Task: estimate the DFT (PBE) result for Mn2P (dimanganese phosphide) in P-62m (FM ordering).
Answer: formation energy -0.5 eV per atom